Simulation summary

Task: estimate the r2SCAN+rVV10 result for NiLaSb (space group P63/mmc, no. 194).
Answer: bulk modulus 91 GPa

Q: What does r²SCAN give for a (111)-oriented surface of inverse perovskite InTi3N?
A: The surface energy is 1.87 J/m².

Task: estimate the r²SCAN result for Ag4CuLa5 (space group P4/mmm, no. 123).
Answer: magnetic moment 0.00 μB per atom

Task: estimate the r2SCAN+rVV10 result for ordered Ba2Sn0.5Si0.5S4 (space group Pmc21, no. 26).
Answer: theoretical band gap 2.69 eV

Task: estimate the r2SCAN+rVV10 result for VMg4N4 (space group P-1, no. 2).
Answer: density 3.30 g/cm³, energy above competing phases 53 meV/atom and cohesive energy 4.53 eV/atom

Q: What does r2SCAN+U give for OsCr7Nd8O24 (space group P-1, no. 2)?
A: The density is 7.43 g/cm³.

Q: What does a search for hops corrected in HSE06 (with a learned potential, which alone relaxed some or all structures) give for AlTaO4 (space group C2/m) (ion: O, by: vacancy, directions: 3) (remark: here with no correction for the supercell's size)?
A: The migration barrier for O by vacancies in all three directions, by HSE06 is 2.15 eV.

Q: What does DD-r2SCANH with spin-orbit coupling give for Ag2TiO3 (space group C2/c)?
A: The excess of the least direct gap over the band gap by DD-r2SCANH is 0.07 eV.